Calculated properties

Q: What does PET-OMat-S (machine-learned potential) give for In4Y2ScAlN8 in P3m1 (remark: doubtful: the cell and its end members may not have kept one structure)?
A: The mixing energy relative to In2YAlN4 and In2YScN4 in the P3m1 structure is 4.369 meV/atom.